formula & space group & theory & remark & result \\
\hline
CuAu$_{5}$ & Amm2 & r2SCAN & - & ε$_{2}$^inter(0.5 eV) 42; ε$_{2}$^inter(0.75 eV) 11; ε$_{2}$^inter(1 eV) 4.5; ε$_{2}$^inter(1.25 eV) 3.5; ε$_{2}$^inter(1.5 eV) 2.7; ε$_{2}$^inter(2 eV) 7.0 \\
Au$_{5}$In$_{2}$Ga & P1 & r2SCAN & - & elastic modulus c$_{24}$ 2.3 GPa; elastic modulus c$_{25}$ 6.4 GPa; elastic modulus c$_{26}$ 11.5 GPa; elastic modulus c$_{34}$ 3.4 GPa; elastic modulus c$_{35}$ -6.5 GPa; elastic modulus c$_{36}$ -2.4 GPa \\
Mn$_{3}$RhSe$_{6}$ & R3 & r2SCAN & metallic, and in good metals electrons carry most of the heat & ratio of bulk modulus to shear modulus 2.67; longitudinal speed of sound 4.37 km s⁻¹; transverse wave speed c$_{T}$ 2.18 km s⁻¹; average sound velocity 2.45 km s⁻¹; Θ$_{D}$ 266 K; κ$_{ph}$,min 0.65 W/(m K) \\
Fe$_{6}$CoAl & Cmmm & r2SCAN & - & E$_{form}$ -0.14 eV atom⁻¹ \\